Computed values

Sr3TiFe2O9 in P-3m1, substitutional Ni on the Fe site (Ni_Fe), 1 in 6; HSE06; density of states within about 0.4 eV of the Fermi energy: 0.068 states/eV per atom; spin polarization P close to the Fermi level: 84.75 %; net spin magnetization integrated over the cell: 20 μ_B; maximum site-projected spin moment: 3.484 μ_B